{"compound": "SiICH₃* on tetragonal MoSi₂(110) (Mo/Si termination)", "method": "rev-vdW-DF2", "remark": "some starts fell apart, so it may be short-lived", "shortest Si_ads–Si_surf distance [Å]": 2.34, "shortest Si–Mo bond length between adsorbate and surface [Å]": 2.49, "shortest I–Mo bond length between adsorbate and surface [Å]": 2.91, "C–H bond length in the adsorbate [Å]": 1.10, "C–Si bond length in the adsorbate [Å]": 1.90, "Si–I bond length in the adsorbate [Å]": 2.78}
{"compound": "SiH₃/Si-terminated Mo₃Si(110) with an O precoverage of 17.0 nm⁻²", "system": "slab cell with a surface area of 1.35 nm²", "method": "rev-vdW-DF2", "remark": "the surface itself rearranges; the layer rearranges into a lower form than its reference; the layer has a lower arrangement that the search missed; the search may have missed a lower arrangement of the layer; may include a further rebuilding of the surface", "shortest Si_ads–Si_surf distance [Å]": 2.33, "Si–H bond length in the adsorbate [Å]": 1.49}